Computed values

BaNaOH (P4/nmm)
functional: r²SCAN
electron effective mass m*: 0.54 m0

AsCl2Br (P1)
functional: r²SCAN
electron effective mass m*: 0.77 m0

ScCdAsSe (R3m)
functional: TPSS
electron effective mass m*: 0.20 m0

RbK2Cu3P2 (R-3m)
functional: r²SCAN
remark: doubtful
electron effective mass m*: 0.41 m0

Ir3CoSb4Se4 (R3)
functional: r²SCAN
electron effective mass m*: 0.42 m0

Li3AsSe3S (Cm)
functional: BEEF-vdW
remark: doubtful
electron effective mass m*: 0.94 m0

ordered Ga0.5Al0.5P0.5Sb0.5 (P-4m2)
functional: DFT-LDA
electron effective mass m*: 0.08 m0

HfAg2Rb2S4 (C222)
functional: HISS+SOC
electron effective mass m*: 0.38 m0

AgZn2AlSO3 (Cm)
functional: r²SCAN
electron effective mass m*: 0.24 m0

Ag2CdTiS2Se2 (Fmm2)
functional: r²SCAN
electron effective mass m*: 0.96 m0

Ba2RbSbO (P4/mmm)
functional: r²SCAN
electron effective mass m*: 0.18 m0

ordered Na2ZrSe1.5S1.5 (Cm)
functional: GGA-PBEsol
remark: doubtful
electron effective mass m*: 0.86 m0

Cu2TeI3Br3 (P1)
functional: r2SCAN+rVV10
remark: doubtful
electron effective mass m*: 0.54 m0

ordered In0.75Ga0.25Sb (I-42m)
functional: HSE
electron effective mass m*: 0.02 m0

Nb2MgS6 (C2/m)
functional: r²SCAN
electron effective mass m*: 1.05 m0

ordered Li0.5Na0.5NbS3 (Pmm2)
functional: vdW-DF3-opt2
remark: doubtful: the gap is so narrow that the bands may be inverted
electron effective mass m*: 0.26 m0